Calculated properties

According to r2SCAN+rVV10, In_5 cluster on α-cristobalite SiO<sub>2</sub>(101) with 4.9 single silanols per nm² (most stable cluster geometry obtained, surface reaction not included) (remark: this method missed its lab check; a larger cell may hold a lower, longer shape) has an energy to detach one atom as an isolated adatom of 1.34 eV. According to PBEsol, a 3-atom Cu nanocluster on β-Si<sub>3</sub>N<sub>4</sub>(10-10) whose surface holds 4.5 NH<sub>2</sub> and 4.5 NH per nm² (most stable cluster geometry obtained, surface reaction not included) (remark: the same calculation in r2SCAN+rVV10 missed its lab check; may include a change of the surface itself; an atom lies within the surface) has an energy to detach one atom as an isolated adatom of 1.26 eV. At the rev-vdW-DF2 level, Mo_3 on single-layer MoS<sub>2</sub> (most stable cluster geometry obtained, surface reaction not included) (remark: the same calculation in r2SCAN+rVV10 missed its lab check; rests on an intact structure that is metastable against reacting with the surface; the flat form isn't level) shows an energy to detach one atom as an isolated adatom of 2.73 eV. At the r2SCAN+rVV10 level, a cluster of 4 Au atoms on the clean Ti termination of TiN(111) (most stable cluster geometry obtained, surface reaction not included) (remark: this method missed its lab check; the program warned about an electronic state; the slab's magnetism may be an artefact) shows an energy to detach one atom as an isolated adatom of 0.17 eV. At the RPBE level, W4 cluster on Ti(0001) (most stable cluster geometry obtained, surface reaction not included) (remark: the same calculation in r2SCAN+rVV10 missed its lab check; rests on an intact structure that is metastable against reacting with the surface; the slab's magnetism may be an artefact) shows an energy to detach one atom as an isolated adatom of 1.30 eV. According to PBEsol, an adsorbed molybdenum cluster of 4 atoms on clean TiC(100) (most stable cluster geometry obtained, surface reaction not included) (remark: the same calculation in r2SCAN+rVV10 missed its lab check; rests on an intact structure that is metastable against reacting with the surface) has an energy to detach one atom as an isolated adatom of 2.60 eV. According to PBEsol, an adsorbed iridium cluster of 3 atoms on clean RuO<sub>2</sub>(110) (most stable cluster geometry obtained, surface reaction not included) (remark: the same calculation in r2SCAN+rVV10 missed its lab check; includes a change of the slab's own moment; rests on an intact structure that is metastable against reacting with the surface; the slab's magnetism may be an artefact) has an energy to detach one atom as an isolated adatom of 1.73 eV. At the PBEsol level, a 5-atom Ir cluster on bare α-MoO3(010) (lowest form found, unreacted with the surface) (remark: the same calculation in r2SCAN+rVV10 missed its lab check; an atom lies within the surface; rests on an intact structure that is metastable against reacting with the surface) shows an energy to detach one atom as an isolated adatom of 1.41 eV. At the rev-vdW-DF2 level, a 3-atom Ru cluster on monolayer WSe2 (lowest form found, unreacted with the surface) (remark: the same calculation in r2SCAN+rVV10 missed its lab check; rests on an intact structure that is metastable against reacting with the surface) shows an energy to detach one atom as an isolated adatom of 2.40 eV. According to PBEsol, zinc cluster (n = 3) on a bare alpha-phase Al<sub>2</sub>O<sub>3</sub>(0001) substrate (most stable cluster geometry obtained, surface reaction not included) (remark: the same calculation in r2SCAN+rVV10 missed its lab check; may include a change of the surface itself; the flat form isn't level) has an energy to detach one atom as an isolated adatom of 0.53 eV. At the RPBE level, a 5-atom Co cluster on Ru(0001), with a quarter layer of O in hcp hollows (2×2) (lowest form found, unreacted with the surface) (remark: the same calculation in r2SCAN+rVV10 missed its lab check; a larger cell may hold a lower, longer shape; rests on an intact structure that is metastable against reacting with the surface) shows an energy to detach one atom as an isolated adatom of 0.71 eV. According to r2SCAN+rVV10, Ti 3-mer on Si(111) with a complete CH<sub>3</sub> termination of one CH<sub>3</sub> on every top Si atom (most stable cluster geometry obtained, surface reaction not included) (remark: this method missed its lab check; an atom lies within the surface; may include a change of the surface itself; includes the cost of raising sunken adatoms to the surface; rests on an intact structure that is metastable against reacting with the surface) has an energy to detach one atom as an isolated adatom of -0.82 eV.